Simulation summary

ordered Hf₀.₂₅Ti₀.₇₅Si (space group Pm), uniaxial strain ε = -1.2% along [001] by DFT-PBEsol -> longest distance from Si to its first shell of neighbours 2.814 Å, mean transverse strain 0.334 %
tetragonal HfO₂ by DFT-PBEsol (remark: doubtful) -> static permittivity 61.4 [experimental value: HfO2 (phase not stated): static permittivity = 25 (298 K)]
ordered Ge₀.₅Si₀.₅O₂ (space group I-4), biaxially strained by -2.4% in the (110) plane by DFT-PBE -> calculated band gap 5.29 eV
ordered WSe₀.₂₅Te₁.₇₅ (space group P3m1), biaxially strained by +1% in the (0001) plane by r2SCAN+rVV10 -> calculated smallest direct gap 0.598 eV
ordered CdSe₀.₅Te₀.₅ (space group P3m1) by Stillinger-Weber (force field) (remark: without LO-TO splitting) -> top optical phonon 242 cm⁻¹
CuLi₂TeS₃I (space group Cm) by DFT-PBE -> hole mass (harmonic mean over directions) 0.777 m_e
Ni₃CoO₄ (space group P2/m) by PET-OMat-S (machine-learned potential) -> volume 9.5 Å³ per atom
Mn₂SrF₁₀ (space group Pc) by PBE+U -> energy of formation -2.89 eV per atom
wurtzite GaSb, uniaxial strain ε = +2.4% along [11-20] by PBE+D3 -> volume 30.0 Å³ per atom
ordered InP₀.₇₅As₀.₂₅ (space group R3m), sheared by +1.12% between the [1-100] and [0001] axes by PBE+D3 -> calculated band gap 0.43 eV
AgScS₂ (space group R3m) by PET-OMAD-S (machine-learned potential) -> volume 20.0 Å³ per atom
Ga₃Sc₂Y₃N₈ (space group Cm), with the lattice vectors of Y₃Sc₂In₃N₈ by DFT-r2SCAN -> hole mass (harmonic mean over directions) 0.679 m_e